Computed values

substrate-free HfO<sub>2</sub> film with a thickness of 12 cation layers, cut parallel to the (101) plane of the polar Pca21 crystal, P<sub>s</sub> along c, 1×2 surface mesh, O²⁻ added to and removed from the positive and negative faces respectively, 1 each per 73 Å² cell / r²SCAN+rVV10 (remark: not checked against measurements) / bulk-normalized polar displacement at the slab center (component along the bulk polarization): 105 % / in-plane cation–anion polar displacement magnitude δ<sub>∥</sub> at the film center: 0.204 Å / polar displacement of cations relative to anions at the film center, toward the positive surface: 0.222 Å